First-principles data

Calculations on an O atom (bonded to 2 In and 1 Ga at 1.82 to 2.16 Å) (the lower in coupling of 2 such) in melt-quenched amorphous InGaZnO4 (quench rate 3 K/ps) (pristine structure from quench run 2) with LAK on r²SCAN geometries (remark: such values missed their lab check; a learned potential made the glass) yield a C_Q(¹⁷O) of 3.90 MHz.